Computed values

| compound | symmetry | case | functional | remark | γ_surf [J m-2] | observed |
|---|---|---|---|---|---|---|
| calcium copper oxychloride | No. 139 | (100)-oriented surface, 3.8 Å thick film | AM05 | doubtful: it includes the strain energy of another functional's geometry | 0.59 | - |
| WMo | No. 47 | (001)-oriented surface, 4.4 Å thick film | PBE | doubtful: it includes the strain energy of another functional's geometry | 3.06 | - |
| Ti2AlN | P63/mmc | (11-20) surface, 7.5 Å film | LDA | doubtful: it includes the strain energy of another functional's geometry | 2.61 | - |
| 1T-rhodium ditelluride | No. 164 | (101̄0)-oriented surface, 16.9 Å thick film | LDA | doubtful: it includes the strain energy of another functional's geometry | 0.90 | - |
| NaSbSeTe | No. 160 | (112̄0)-oriented surface, 4.2 Å thick film | SCAN | doubtful: it includes the strain energy of another functional's geometry | 0.21 | - |
| monoclinic zirconia | No. 14 | (100)-oriented surface, 10.1 Å thick film | r2SCAN | - | 1.72 | ZrO2 (monoclinic, P21/c): mean surface energy = 2.9 J/m² (surface enthalpy, hydrated surface, averaged over facets, calorimetry on nanoparticles) |
| zeta-Nb₄C₃ | - | (112̄0)-oriented surface, 7.8 Å thick film | MEAM (force field) | - | 2.51 | - |
| wurtzite indium antimonide | - | (112̄0)-oriented surface, 7.0 Å thick film | SevenNet-0 (machine-learned potential) | - | 0.29 | - |
| Co2PBr | P-6m2 | (11-20) surface, 9.6 Å film | MACE-MPA-0 (machine-learned potential) | - | 0.36 | - |
| Pt₂Ga₃ | No. 164 | (0001)-oriented surface, 20.9 Å thick film | PBE | doubtful: it includes the strain energy of another functional's geometry | 0.93 | - |
| ReP₃ | No. 62 | (001)-oriented surface, 10.3 Å thick film | PBE | - | 1.83 | - |
| cobalt aluminide | No. 187 | (112̄0)-oriented surface, 4.1 Å thick film | MACE-MPA-0 (machine-learned potential) | - | 2.02 | - |
| SnSi₂ | No. 139 | (100)-oriented surface, 5.0 Å thick film | PET-OMat-S (machine-learned potential) | - | 0.33 | - |
| InAl₂As₂Sb | No. 44 | (010)-oriented surface, 6.4 Å thick film | PBEsol | - | 0.69 | - |
| W₅Mo | No. 65 | (010)-oriented surface, 8.9 Å thick film | EAM (force field) | - | 2.50 | - |
| lithium nickel oxide | No. 141 | (001)-oriented surface, 8.3 Å thick film | PET-MAD-S 1.6 (machine-learned potential) | - | 1.61 | - |
| La3Y | P63/mmc | (0001) surface, 12.0 Å film | optB86b-vdW | doubtful: it includes the strain energy of another functional's geometry | 0.94 | - |
| CuZnO2 | P3m1 | (11-20) surface, 4.8 Å film | MACE-MPA-0 (machine-learned potential) | - | 0.72 | - |
| TiTaCo2Si2 | Pmn21 | (100) surface, 5.5 Å film | PET-OMat-S (machine-learned potential) | - | 2.63 | - |
| CoAl₄ | No. 166 | (101̄1)-oriented surface, 9.8 Å thick film | SevenNet-l3i5 (machine-learned potential) | - | 0.97 | - |
| Co | Fm-3m | (110) surface, 7.5 Å film | SevenNet-l3i5 (machine-learned potential) | - | 2.27 | Co (Fm-3m): mean surface energy = 2.282 J/m² (high temperature, near melting point) |
| WGe | No. 198 | (001)-oriented surface, 10.0 Å thick film | PBEsol | doubtful: it includes the strain energy of another functional's geometry | 2.01 | - |
| potassium tetrafluoroaluminate | No. 119 | (100)-oriented surface, 18.3 Å thick film | PBE | - | 0.16 | - |
| ScInN2 | P4/mmm | (110) surface, 11.3 Å film | PBE | doubtful: it includes the strain energy of another functional's geometry | 0.76 | - |
| CoNiGeSi | No. 31 | (010)-oriented surface, 15.8 Å thick film | optB86b-vdW | doubtful: it includes the strain energy of another functional's geometry | 2.34 | - |
| titanium | No. 191 | (0001)-oriented surface, 9.3 Å thick film | PET-MAD-S 1.6 (machine-learned potential) | - | 2.21 | Ti (P63/mmc): mean surface energy = 1.7 J/m² |
| 2H-gallium antimonide | - | (101̄0)-oriented surface, 11.2 Å thick film | PBEsol | - | 0.47 | - |
| Rb2SbCl6 | Fm-3m | (111) surface, 17.5 Å film | optB88-vdW | doubtful: it includes the strain energy of another functional's geometry | 0.19 | - |
| WRuO₄ | No. 65 | (100)-oriented surface, 13.5 Å thick film | r2SCAN | doubtful: it includes the strain energy of another functional's geometry | 1.46 | - |
| GeSiO₄ | No. 14 | (001)-oriented surface, 9.4 Å thick film | PET-OMAD-S (machine-learned potential) | - | 1.78 | - |
| In2Al3As5 | R3m | (11-20) surface, 4.1 Å film | MACE-MPA-0 (machine-learned potential) | - | 0.48 | - |
| ZrAgZnC₂ | No. 119 | (100)-oriented surface, 4.1 Å thick film | revPBE | doubtful: it includes the strain energy of another functional's geometry | 0.87 | - |